| crystal | system | functional | remark | initial-state Si 2p core-level binding-energy shift relative to the perfect crystal, averaged over 4 atoms 2.4 Å from the defect center [eV] | initial-state Si 2p core-level binding-energy shift relative to the perfect crystal, averaged over 6 atoms 2.7 Å from the defect center [eV] | initial-state Si 2p core-level binding-energy shift relative to the perfect crystal, averaged over 5 atoms 4.5 Å from the defect center [eV] |
|---|---|---|---|---|---|---|
| Si | Be in an interstitial position (Be_i), q = +2 | r²SCAN | such values missed their lab check; one k-point can split like atoms by about 0.3 eV; the frozen core may make Si's shifts 10 to 20% too large | 0.97 | 0.91 | 0.55 |